First-principles data

## F on N's site with added H near the interface of Al2O3 on GaN(0001), 0.4 Å inside GaN from interface 1, Al2O3/GaN on the (0001) Ga face
TASK results
remark: one site in one model; one charge is only metastable; includes a wider rearrangement of the stack; the same calculation in HSE06 missed its lab check
transition level above valence band of GaN (+1/0): 3.20 eV

## β-Si3N4(10-10) (NH2: 4.5 nm⁻², NH: 4.5 nm⁻²), etch step (*N)2SiF2 + HCl(g) → (*N)SiClF2 + *NH (HCl breaking the Si-N back bond; once the site has reacted with 1 HF), computational cell spanning 1.32 nm² in the surface plane
transition-state theory on rev-vdW-DF2//r²SCAN+rVV10 results
remark: r2SCAN+rVV10 missed its lab check on barriers; a higher saddle may lie on the way; a proton is already shared or passed in the adsorbed state; the saddle covers only a later part of the step
log10 of the rate constant of crossing the barrier in s⁻¹ (from the adsorbed state, 25 °C): -24.8
log10 of the rate constant of crossing the barrier in s⁻¹ (from the adsorbed state, 250 °C): -8.9
log10 of the rate constant of crossing the barrier in s⁻¹ (from the adsorbed state, 600 °C): -0.4

## cleavage of Si3H8* into SiH3SiHSiH3* + H* on a Mo3Si(110) slab terminated by Si and pre-covered by 3.0 CO per nm², 1.35 nm² of surface per periodic cell
harmonic transition-state theory on RPBE//rev-vdW-DF2 results
log10 of the reaction probability per collision from the gas (300 °C, if the layer doesn't block it): -3.1

## clean TiN(100) surface, Cl atom (in Cl2Si; bonded to Si, and to Ti of the surface; one of 2 alike) of the adsorbed product of the step SiCl3* → SiCl2* + Cl* (earlier: Si2Cl6 dissociates at its bond to SiCl3; SiCl3 = trichlorosilyl), surface concentration Γ = 0.86 nm⁻²
RPBE ΔSCF on r²SCAN+rVV10 geometries results
remark: its lab check passed, but had no case like this; the program warned about the relaxation's electronic state; the product may have lower forms
core-level Cl 2p3/2 binding energy (from the Fermi level, calibrated to one measured line): 199.73 eV

## gaseous Ti(OMe)4(SMe2), name: (dimethyl sulfide)tetramethoxotitanium
binary-encounter-Bethe (BEB) theory on Hartree-Fock orbitals with an ωB97M-V threshold results
remark: not checked against measurements
total electron-impact ionization cross section at 10 eV: 0.258 Å²
total electron-impact ionization cross section at 12 eV: 0.800 Å²
total electron-impact ionization cross section at 15 eV: 3.15 Å²
total electron-impact ionization cross section at 20 eV: 8.93 Å²
total electron-impact ionization cross section at 30 eV: 18.4 Å²
total electron-impact ionization cross section at 50 eV: 26.9 Å²

## Si–O bond-breaking step in the wet etching of SiO2 (modeled by the Si(OSiH3)(OH)2-OH cluster) by aqueous HO2⁻ with retention of the etchant's O–O bond, extra explicit waters: 3, etchant: 1 M, mechanism: associative
ωB97M-V/SMD//B3LYP-D4 results
remark: this method missed its lab check
gas-phase electronic part of the Gibbs energy barrier at 25 °C: 58.5 kJ/mol
continuum solvation part of the Gibbs energy barrier at 25 °C: 3.4 kJ/mol
zero-point part of the Gibbs energy barrier at 25 °C: 0.4 kJ/mol
thermal enthalpy part of the Gibbs energy barrier at 25 °C: -5.8 kJ/mol
entropic (-TΔS) part of the Gibbs energy barrier at 25 °C: 14.5 kJ/mol

## monoclinic gallium sesquioxide, carbon–beryllium defect pair (C_{O}–Be_{Ga}), most favourable atomic arrangement for each defect charge
DD-r²SCAN results
remark: not checked against measurements
lowest principal value of the elastic dipole (positive if it expands the crystal) (charge +1, Fermi level at the valence band top): -0.4 eV
middle principal value of the elastic dipole (positive if it expands the crystal) (charge +1, Fermi level at the valence band top): 3.9 eV
highest principal value of the elastic dipole (positive if it expands the crystal) (charge +1, Fermi level at the valence band top): 10.6 eV

## the reaction Ru(acac)3* → Ru(acac)2* + acac* on Ru(0001) precovered with 3.1 C2H5 per nm², 1.59 nm² cell, acac: acetylacetonate
r²SCAN+rVV10//rev-vdW-DF2 results
remark: the same calculation in rev-vdW-DF2 missed its lab check on clean surfaces' barriers; a lower path may have been missed; any barrier to entering the layer is left out; only an estimate, as no saddle converged
energy of the transition state relative to the gas-phase reactant: -1.68 eV